First-principles data

r²SCAN on HSE06 geometries predicts that a niobium–vacancy defect pair (Nb_Sn–V_Sn) in cassiterite (SnO₂) (q = -2, S = 1/2, approximately C1 symmetry) has a sum of Nb atomic spin populations of 0.00 electrons, a sum of O atomic spin populations of 1.02 electrons and a sum of Sn atomic spin populations of -0.02 electrons.